Computed values

Q: What does a collision-limit estimate on r2SCAN-D4//PBE0-D3(BJ) give for the gas-phase reaction Al(tBu)3 → Al(tBu)2 + tBu (remark: not checked against measurements)?
A: The common logarithm of an upper bound on the high-pressure-limit rate constant in s⁻¹ at 200 °C is -5.2, the common logarithm of an upper bound on the high-pressure-limit rate constant in s⁻¹ at 300 °C is -0.6 and the common logarithm of an upper bound on the high-pressure-limit rate constant in s⁻¹ at 400 °C is 2.6.